{"formula": "clean Ru(0001)", "case": "reaction TiCl4 → TiCl3* + Cl* at a full inhibitor layer of acetylacetone (enol) (bound by Hacac → C5H7O2* + ½ H2; 2.5 per nm²), 1.57 nm² cell", "xc": "optB88-vdW//r2SCAN+rVV10", "remark": "not checked against measurements; other bonds change too; the inhibitors move aside, over an unknown barrier", "ΔEr for forming the adsorbed products from the non-interacting reactants [eV]": -0.95}
{"formula": "underdense amorphous InGaZnO4 of density 5.53 g/cm³", "case": "O atom (of a hydroxyl; neighbours Zn at 1.97 Å (which has 4 O), Ga at 2.21 Å (5 O), In at 2.25 Å (6 O); H at 0.968 Å; 0.97 Å from the defect) at interstitial H (charge +1; as a hydroxyl; nearest metals Zn at 2.5 Å, Ga at 2.7 Å, In at 2.8 Å, Zn at 2.9 Å and Zn at 3.0 Å)", "xc": "r²SCAN", "remark": "not checked against measurements; a learned potential made the glass; without the cell's charged background, about 0.2 eV higher per unit of positive charge; with the core hole its sign may differ", "initial-state contribution to the O 1s binding energy shift from the average over O atoms in the defect-free film [eV]": 1.28, "initial-state O 1s core-level binding energy shift relative to the same atom in the defect-free structure [eV]": 1.81}
{"formula": "methylated amorphous SiO2 with 2.8 Si-CH3/nm² and 1.4 OH/nm² (model of SiOCH)", "case": "reaction O-H* + Al(iBu)3 → O-Al(iBu)2* + isobutane (Al(iBu)3 = triisobutylaluminium), 1.45 nm² cell", "xc": "r2SCAN+rVV10", "remark": "this method missed its lab check on barriers; one patch of a glass that a learned potential made; the slab may have a lower form", "transition-state energy referenced to the reactants at infinite separation [eV]": -1.00}
{"formula": "AlH3(NMe3) adsorbed on bare Cu(111)", "case": "coverage 1.14 per nm², intact", "xc": "vdW-DF2", "remark": "at best metastable, as a reacted form is lower in r2SCAN+rVV10", "shortest adsorbate–surface H–Cu distance [Å]": 1.72}
{"formula": "the reaction CH3CH(C)CH3* → CH3C(C)CH3* + H* on Al/Co-terminated CoAl(110)", "xc": "r2SCAN+rVV10//rev-vdW-DF2", "remark": "not checked against measurements; the slab's lower magnetic state isn't used", "surface reaction energy ΔE, each adsorbate in its own cell [eV]": -0.34}
{"formula": "Pbcn ZrO2 (100) slab in vacuum (6 cation layers)", "case": "indexed on a 5.0 × 5.6 × 5.2 Å cell, at -1.5% biaxial strain, bare", "xc": "r2SCAN+rVV10", "remark": "not checked against measurements; the Pbcn crystal isn't quite a minimum; the film left that phase as it relaxed, and what it became depends on the search", "(E_slab − N·E_bulk)/(2A), with E_bulk at the same strain as the slab [J m-2]": 1.569, "total energy minus that of the strain-free bulk P21/c structure [meV per cation]": 602.3, "vacuum-level difference ΔE_vac between the two sides (absolute value) [eV]": 0.01}
{"formula": "diamond cubic elemental silicon", "sg": "Fd-3m, No. 227", "case": "N on a lattice site, charge +1", "xc": "r²SCAN", "remark": "such values missed their lab check; one k-point can split like atoms by about 0.3 eV; the frozen core may make Si's shifts 10 to 20% too large", "initial-state EB(defective) − EB(pristine) for Si 2p, averaged over 4 atoms 2.0 Å from the defect center [eV]": 1.47, "initial-state EB(defective) − EB(pristine) for Si 2p, averaged over 11 atoms 3.7 Å from the defect center [eV]": 0.38}
{"formula": "wolfram (W)", "sg": "Im-3m, No. 229", "case": "B at an interstitial site, in the lowest form on its migration path", "xc": "RPBE", "remark": "the same calculation in PBEsol missed its lab check", "trace of the relaxation volume tensor [Å3]": 9.9}
{"formula": "electron-induced loss of a singly charged sulfur cation from gas-phase PbS2 leaving neutral PbS and 2 free electrons", "xc": "CCSD(T)//ωB97X-D3(BJ)", "remark": "not checked against measurements", "thermochemical onset at 0 K [eV]": 11.94}
{"formula": "Si–N bond cleavage by aqueous OH⁻ in the silicon nitride cluster model Si(NH2)3-NH2", "case": "3 further explicit waters, etchant at 1 mol/L, associative path", "xc": "PBE0-D3(BJ)/SMD//B3LYP-D4", "remark": "this method missed its lab check", "ΔG of the reactant complex vs. separated reactants (25 °C) [kJ/mol]": 26.3, "G_rel of the 1st TS (forming Si–O bond, 25 °C, zero at separated reactants) [kJ/mol]": 73.6, "Gibbs free energy of the first intermediate (adduct) relative to the separated reactants at 25 °C [kJ/mol]": 44.4, "Gibbs energy ΔG of transition state 2 (transfer of hydrogen) relative to the infinitely separated reactants at 25 °C [kJ/mol]": 41.2, "free energy of intermediate 2 (an adduct) with respect to the isolated reactants at 25 °C [kJ/mol]": 30.1, "Gibbs free energy of the product complex relative to the separated reactants at 25 °C [kJ/mol]": -35.9}
{"formula": "4H-SiC", "sg": "P63mc", "case": "W on Si's site, on the quasi-cubic site of Si, net spin 1 μB at charge +1 and 2 μB at charge 0", "xc": "r2SCAN + one-dimensional multiphonon theory with HSE06 coupling", "remark": "from an extrapolated curve; other routes probably dominate; such values missed their lab check badly, and real capture can be far faster", "direct non-radiative multiphonon capture cross-section for holes at 300 K, defect initially in charge state 0 [cm²]": 1.5e-21}
{"formula": "free-standing (-101) slab of monoclinic (P21/c) HfO2 with 8 cation layers", "case": "bare", "xc": "r2SCAN+rVV10", "remark": "this method missed its lab check", "cation interlayer relaxation Δd_1,2 vs. bulk (counted from the surface inward, top and bottom averaged) [%]": -9.2, "cation interlayer relaxation Δd_2,3 vs. bulk (counted from the surface inward, top and bottom averaged) [%]": -0.8, "cation interlayer relaxation Δd_3,4 vs. bulk (counted from the surface inward, top and bottom averaged) [%]": 0.8, "cation interlayer relaxation Δd_4,5 vs. bulk (counted from the surface inward, top and bottom averaged) [%]": -1.3}
{"formula": "nickel monosilicide (NiSi)", "sg": "Pnma, No. 62", "case": "unsupported (100) film with a thickness of 0.77 nm, made, 12 atomic layers, both faces Si-terminated and cut 0.87 Å above the next Ni layer, with 5.4 N atoms/nm² adsorbed in an ordered layer on the top face", "xc": "r²SCAN", "remark": "partly reconstructed from the ideal cut", "z(N) − z(highest film atom) [Å]": 0.36, "smallest N adatom–Si nearest-neighbour separation [Å]": 1.79, "smallest N adatom–Ni nearest-neighbour separation [Å]": 1.96}
{"formula": "the reaction SiH2OCH(CH2N(CH3)2)(CH3)* → dmap* + SiH2* on Ni-terminated δ-Ni2Si(100) (axes b < a < c)", "case": "dmap: 1-dimethylamino-2-propoxide", "xc": "harmonic transition-state theory on RPBE//rev-vdW-DF2", "remark": "a much lower path may exist", "log10 kf(200 °C) in s⁻¹": -0.4, "log10 kf(300 °C) in s⁻¹": 1.9, "log10 kf(400 °C) in s⁻¹": 3.5, "log10 of the reverse rate constant in s⁻¹ at 300 °C, per site at unit coverages": 6.3}
{"formula": "dissociative electron attachment to gas-phase CuO2 yielding CuO⁻ + O", "xc": "ωB97M-V//ωB97X-D3(BJ)", "remark": "not checked against measurements; unsure, as CCSD(T) disagrees; the double hybrid and the other functionals disagree; a ground state's spin is unsure", "thermochemical onset at 0 K [eV]": 1.15}
{"formula": "pristine Cu2O(111)", "case": "ordered monolayer of the phosphonic acid C4H11O3P (R-PO(OH)2 → RPO3H* + H*, R = butyl, H* on a surface anion), 4.84 molecules per nm², 3 per cell", "xc": "BEEF-vdW on rev-vdW-DF2 geometries", "remark": "this kind of calculation missed its lab check; such changes were mostly too negative; a non-stoichiometric surface may be more stable; not every molecule is bonded to the surface; protons moved, so the layer isn't quite the equation's product; includes a rearrangement of the surface", "ΔWF upon coating (vacuum-level offset, band bending not included) [eV]": -1.16}
{"formula": "elementary step CNH2* + * → NH2* + C* on Mo(110)", "xc": "r2SCAN+rVV10//rev-vdW-DF2", "remark": "the same calculation in rev-vdW-DF2 missed its lab check", "energy barrier for the surface reaction from the adsorbed initial state [eV]": 1.10}
{"formula": "atomic Nb adsorbed on the Si-terminated surface of (10-10)-oriented C40 NbSi2", "case": "top atoms shifted to the lowest form found in the cut's own cell", "xc": "r²SCAN", "remark": "this method missed its lab check on pure metals' adatoms; its lowest form is Nb on Si's site plus Si adatom; a lower path may exist; uses lower magnetic states in which it wasn't relaxed", "migration barrier across [010] [eV]": 1.97, "Q⊥ (E_f + Em) for diffusion perpendicular to [010], stoichiometric crystal at 300 °C [eV]": 3.48, "transition state energy ETS across [010] with the unreconstructed defect as the energy zero [eV]": 1.52}
{"formula": "non-crystalline Si3N4 with 4.3 surface NH2 and 4.3 surface NH per square nanometer", "case": "reaction Ru(tmm)(CO)3 → Ru(tmm)(CO)2* + CO (Ru(tmm)(CO)3 = tricarbonyl(trimethylenemethane)ruthenium) at a full inhibitor layer of butanoic acid (bound by nPrCOOH + NH2* → C4H7O2* + NH3; 4.3 per nm²), 1.16 nm² cell, gas at 10 Pa", "xc": "transition-state theory on rev-vdW-DF2//r2SCAN+rVV10", "remark": "not checked against measurements; from a constrained structure, not a true saddle; its edge-sharing tetrahedra may be unusually reactive; one patch of a glass that a learned potential made; the slab has a lower form; with estimated vibrations", "log10 of the first-order rate constant for reaction of the adsorbed species, in s⁻¹, at 250 °C": -22.1}
{"formula": "homonuclear pair of neutral sodium atoms in isolation", "case": "lowest electronic state found", "xc": "scalar-relativistic r2SCAN", "HOMO eigenvalue at an interatomic distance of 0.8 Å [eV]": -4.44, "HOMO eigenvalue at an interatomic distance of 0.9 Å [eV]": -3.98, "HOMO eigenvalue at an interatomic distance of 1 Å [eV]": -3.90, "HOMO eigenvalue at an interatomic distance of 1.1 Å [eV]": -3.85, "HOMO eigenvalue at an interatomic distance of 1.2 Å [eV]": -3.80, "HOMO eigenvalue at an interatomic distance of 1.3 Å [eV]": -3.76}
{"formula": "amorphous indium zinc oxide with an atomic In:Zn ratio of 5:1", "case": "O atom (bonded to 4 In; 3.28 Å from the defect) at an O vacancy (charge 0; the missing O was bonded to 1 In and 2 Zn; nearest metals In at 1.7 Å, Zn at 1.7 Å, Zn at 2.6 Å, In at 3.5 Å and In at 3.6 Å)", "xc": "HSE06 on r2SCAN geometries", "remark": "such values missed their lab check; a learned potential made the glass", "¹⁷O C_Q [MHz]": -2.48}
{"formula": "reaction Ir(C2H4)2(acac)(g) + 3/2 N2H4(g) → Ir(s) + 2 C2H4(g) + 3 HCN(g) + 2 CO(g) + 5 H2(g)", "case": "acac: acetylacetonate", "xc": "CCSD(T) with measured sublimation enthalpies", "ΔrH(298 K) [eV]": 3.93}
{"formula": "Ge(100)-(2×1), with one SH and one H on each dimer, and every SH on the same side of the row", "case": "recoil ejection of SH from the surface, kick along the outward normal to the group SH as a whole, which has 1 S-Ge bond to the surface and whose S lies 0.23 Å below the highest atom, 1.28 nm² cell at 0 K", "xc": "RPBE on r2SCAN geometries", "remark": "the same calculation in r2SCAN missed its lab check on differences between elements' cohesive energies", "rigid separation energy of neutral SH from the surface (no atoms relaxed) [eV]": 2.68}
{"formula": "wurtzite GaN with Ca on 16.7% of the cation sites and Ta on 8.33% of the cation sites", "case": "stress-free, one quasi-random Ga36Ca8Ta4N48 cell, single domain", "xc": "LDA", "remark": "the same calculation in r2SCAN+rVV10 missed its lab check", "piezoelectric charge coefficient (d33) [pm/V]": 7.5, "piezoelectric charge coefficient (d31) [pm/V]": -3.3, "piezoelectric charge coefficient (d15) [pm/V]": -5.1, "d33,f of a substrate-clamped film along the c axis [pm/V]": 4.60}
{"formula": "a-In–Ga–Zn–O with cation ratio In:Ga:Zn = 1:3:2", "case": "Ga atom (neighbours O at 1.82, 1.85, 1.86 and 1.92 Å; nearest metal In at 3.01 Å; 4.53 Å from the defect) at an O vacancy (charge +1; the missing O was bonded to 2 In, 1 Ga and 1 Zn; nearest metals In at 2.0 Å, In at 2.0 Å, Ga at 2.2 Å, Zn at 2.5 Å and Zn at 3.6 Å)", "xc": "r²SCAN", "remark": "a learned potential made the glass; this form is never the stable one in HSE06", "s-orbital spin population in the atom's PAW sphere [electrons]": 0.008, "p-projected spin density integrated over the atomic PAW sphere [electrons]": 0.008, "spin-up minus spin-down d occupation in the atom's PAW sphere [electrons]": 0.001}
{"formula": "O-terminated TiN(111) with 1 ML O on the sites of the next N layer and H on 1/3 of the O atoms", "case": "tricarbonyl(1,3-cyclohexadiene)ruthenium adsorbed, 0.93 nm² cell", "xc": "transition-state theory on optB88-vdW//r2SCAN+rVV10", "remark": "not checked against measurements", "Arrhenius activation energy for molecular desorption (250 °C) [eV]": 0.84, "lg(k_des/s⁻¹), molecular desorption, T = 150 °C": 8.1, "lg(k_des/s⁻¹), molecular desorption, T = 250 °C": 10.0, "lg(k_des/s⁻¹), molecular desorption, T = 350 °C": 11.3, "lg(k_des/s⁻¹), molecular desorption, T = 450 °C": 12.2}
{"formula": "alpha-aluminum(III) oxide", "sg": "R-3c, No. 167", "case": "Mg-for-Al substitution, with the pure elements as reservoirs", "xc": "HSE", "remark": "a lower state may be missing; not checked against measurements", "formation energy (EF = Eg/2) [eV]": 1.08, "favored charge state for the Fermi level at the gap center [e]": -1, "defect formation energy ΔHD,q (q = +1, EF = EV) [eV]": 4.00, "defect formation energy ΔHD,q (q = 0, EF = EV) [eV]": 4.44, "defect formation energy ΔHD,q (q = -1, EF = EV) [eV]": 5.13}
{"formula": "Hf/N-terminated HfN(100) with adsorbed Hf(HI)(NH)", "xc": "rev-vdW-DF2", "remark": "the program warned about an electronic state; some starts fell apart, so it may be short-lived", "net QTAIM charge on the adsorbate [e]": -0.53, "work function change upon adsorption at one adsorbate per 1.03 nm² [eV]": 0.90, "highest harmonic wavenumber of the adsorbate [cm⁻¹]": 3437}
{"formula": "IrSi(011) surface reaction SiCl3OC(CH3)(CHC(CH3)(O)) → SiCl2OC(CH3)(CHC(CH3)(O)) + Cl (all species adsorbed, Si termination, axes b < a < c)", "xc": "r2SCAN+rVV10//rev-vdW-DF2", "remark": "not checked against measurements; a lower, chelated state may have been missed", "surface reaction energy ΔE, each adsorbate in its own cell [eV]": -1.44}
{"formula": "hexagonal lanthanum sesquioxide", "case": "Ce-for-La substitution", "xc": "HSE", "remark": "less sure for a partly filled d or f shell; r2SCAN misplaces the host's 4f levels; the host's gap may be too narrow; not checked against measurements", "(0/+) defect level above the top of the valence band [eV]": 2.76, "(0/+) defect level below the bottom of the conduction band [eV]": 2.51, "(−/0) defect level above the top of the valence band [eV]": 5.07, "(−/0) defect level below the bottom of the conduction band [eV]": 0.20}
{"formula": "product complex of the gas-phase reaction Si(CH3)3(NHSi(CH3)3) + Si(OH)(OSiH3)3 → Si(OH)(CH3)3 + Si(CH3)3(NHSi(OSiH3)3)", "case": "singlet; second reactant: a molecular model of a lone silanol; surface modeled: silica", "xc": "ωB97X-D3(BJ)", "r_Si–N (bond formed during the reaction) [Å]": 1.72, "Mayer bond order of the Si–N bond formed in the reaction": 1.12}
{"formula": "I⁻ formation from gaseous SnFI by electron-induced ion-pair dissociation, leaving SnF⁺", "xc": "PBE0-D3(BJ)//ωB97X-D3(BJ)", "remark": "not checked against measurements", "thermochemical onset at 0 K [eV]": 7.16}